Calculated properties

We ran HSE06 on ordered PdIn0.5Ga0.5 (space group P6_3/mmc) and found that its density of states within about 0.4 eV of the Fermi energy is 0.249 states/eV per atom.
When FeSn (space group Cmmm) is calculated with MS-B86bl, the density of states within about 0.4 eV of the Fermi energy is 0.626 states/eV per atom, the spin polarization near EF is -13.02 % and the maximum local spin moment is 2.093 μ_B. Experiment gives FeSn (P6/mmm) an ordered moment of 1.55 μB (for Fe, 4.2 K).
When a nitrogen dopant on a carbon site (N_{C}) (site 1 of 3) in C3Ge2Si3 (space group Pm) (substituted fraction x = 1/12) is calculated with HSE06, the density of states within about 0.4 eV of the Fermi energy is 0.142 states/eV per atom.
When a neutral vacant magnesium site (Va_{Mg}) (site 5 of 5) in AgInMg14 (space group P4/mmm) (32 atoms per supercell) is calculated with HSE12, the density of states within about 0.4 eV of the Fermi energy is 0.371 states/eV per atom.
We ran rev-vdW-DF2 on a neutral native aluminum interstitial (Al_{i}) in AlCCrHf (space group P-6m2) (32 atoms per supercell) and found that its density of states within about 0.4 eV of the Fermi energy is 0.555 states/eV per atom, its spin polarization near EF is 19.54 % and its maximum local spin moment is 1.635 μ_B.
When a neutral vacant barium site (Va_{Ba}) (8-fold site) in ordered Ba1.5Ca0.5Mg (space group P4/mmm) (24 atoms per supercell) is calculated with r2SCAN+SOC, the density of states within about 0.4 eV of the Fermi energy is 1.167 states/eV per atom.
We ran HSE06 on a neutral vacant barium site (Va_{Ba}) in Ba4LaO12Sn3 (space group Im-3m) (40 atoms per supercell) and found that its density of states within about 0.4 eV of the Fermi energy is 0.614 states/eV per atom.
We ran PBEsol on a gallium dopant on a cobalt site (Ga_{Co}) in CoTi (space group Pm-3m) (substituted fraction x = 1/16) and found that its density of states within about 0.4 eV of the Fermi energy is 1.123 states/eV per atom, its spin polarization near EF is 10.91 %, its total spin moment per cell is 11.49 μ_B and its maximum local spin moment is 0.905 μ_B.
We ran r²SCAN on a platinum dopant on a copper site (Pt_{Cu}) (site 2 of 5) in Al11Cu5 (space group P4mm) (10% Pt doping) and found that its density of states within about 0.4 eV of the Fermi energy is 0.331 states/eV per atom.
We ran HSE06 on TiIrO4 (space group Pmn21) (remark: doubtful: the average over energy may be far from the value at the Fermi level itself, and can even change the other way) and found that its density of states within about 0.4 eV of the Fermi energy is 0.237 states/eV per atom.
We ran TASK on AuIr3Si4Y2 (space group C222) and found that its density of states within about 0.4 eV of the Fermi energy is 0.440 states/eV per atom.
We ran r²SCAN on a neutral interstitial nitrogen atom (N_{i}) in Hf2Pt9Ti (space group P4/mmm) (24 atoms per supercell) and found that its density of states within about 0.4 eV of the Fermi energy is 0.362 states/eV per atom.
We ran r2SCAN+SOC on Ca2In7La4SnSr2 (space group Cm) (two solute atoms near each other) and found that its density of states within about 0.4 eV of the Fermi energy is 0.598 states/eV per atom.
When Ag2InSSe2 (space group Cc) is calculated with N12, the density of states within about 0.4 eV of the Fermi energy is 0.558 states/eV per atom.
When a cadmium dopant on a gold site (Cd_{Au}) in Au3In3Pd2 (space group P31m) (substituted fraction x = 1/9) is calculated with rev-vdW-DF2 (remark: doubtful), the density of states within about 0.4 eV of the Fermi energy is 0.265 states/eV per atom.
When CuRhSi2Zr (space group I-4m2) is calculated with r2SCAN+D3(BJ)-ATM+SOC, the density of states within about 0.4 eV of the Fermi energy is 0.451 states/eV per atom.
When Ir3Ta (space group R-3m) is calculated with HSE06, the density of states within about 0.4 eV of the Fermi energy is 0.282 states/eV per atom.
When a niobium dopant on a tantalum site (Nb_{Ta}) (site 3 of 5) in C8Ta5Ti3 (space group R3m) (20% Nb doping) is calculated with BLYP, the density of states within about 0.4 eV of the Fermi energy is 0.307 states/eV per atom.
We ran HSE06 on a neutral vacant silicon site (Va_{Si}) (next to 1 Mo, 2 Ru and 6 Zr) in MoRu2Si3Zr3 (space group Cm) (27 atoms per supercell) and found that its density of states within about 0.4 eV of the Fermi energy is 0.345 states/eV per atom.
When Ti2C (space group Fd-3m) is calculated with PBEsol, the density of states within about 0.4 eV of the Fermi energy is 0.525 states/eV per atom.
We ran r2SCAN-L on Pb substituting for Ga in SrIn6Ga2 (space group P4/mmm) (1 in 8) (remark: doubtful) and found that its density of states within about 0.4 eV of the Fermi energy is 0.419 states/eV per atom.
We ran LDA on Cl substituting for Se (6-fold site) in YSc6Se8 (space group I4/mmm) (1 in 16) and found that its density of states within about 0.4 eV of the Fermi energy is 0.472 states/eV per atom.
We ran r2SCAN+SOC on a neutral Pd vacancy (site 5 of 5) in ZrPd14In (space group P4/mmm) (32-atom cell) and found that its density of states within about 0.4 eV of the Fermi energy is 0.929 states/eV per atom.
When CoGa4La2Ru3 (space group P-4m2) is calculated with PBEsol, the density of states within about 0.4 eV of the Fermi energy is 0.739 states/eV per atom.